Calculated properties

Crystal & Symmetry & System & experimental value & Theory & Remark & Result \\
\hline
AgIn & R-3m & - & - & PBE+D3 & doubtful & density of electronic states g(E) within roughly 0.2 eV on either side of the Fermi level 0.348 states/eV per atom \\
VGe$_{2}$As & - & two-dimensional structure, isotropic in-plane strain of +0.5% & - & DFT (PBE) & - & density of electronic states g(E) within roughly 0.2 eV on either side of the Fermi level 0.451 states/eV per atom; energy difference ΔE with respect to the unstrained lattice 0.207 meV per atom; average in-plane stress σ$_{2D}$ (+ tensile, − compressive) 0.259 N/m \\
TaCaO$_{3}$ & I4/mcm & - & - & DFT (PBE) & - & density of electronic states g(E) within roughly 0.2 eV on either side of the Fermi level 0.292 states/eV per atom \\
NbCo2 & Fd-3m & -1% biaxial strain in the (111) plane & - & revPBE & - & density of electronic states g(E) within roughly 0.2 eV on either side of the Fermi level 1.530 states/eV per atom \\
wurtzite GaP & P6$_{3}$mc & - & GaP (cubic, F-43m): formation enthalpy -102 kJ/mol, or -0.529 eV/atom & PET-OMat-S (machine-learned potential) & - & formation energy from the elements -0.42 eV/atom \\
Mo & I4/mmm & - & Mo (phase not stated): band gap 0 eV (a metal, no gap) & RPBE & - & calculated bandgap 0.00 eV \\
ordered W$_{0.5}$Mo$_{0.5}$N & P3m1 & +1% biaxial strain parallel to (0001) & - & r2SCAN meta-GGA & - & a-axis length 2.876 Å; c 22.89 Å; mass per unit volume 12.46 g cm⁻³; average nearest-neighbour interatomic distance 2.166 Å; minimum first-shell coordination distance d$_{min}$ of N 2.133 Å; longest N bond length in the first coordination shell 2.265 Å \\
Co2NiCu2Al5 & P4mm & +0.75% biaxial strain in the (001) plane & - & SevenNet-l3i5 (machine-learned potential) & - & volume 12.6 Å³ per atom \\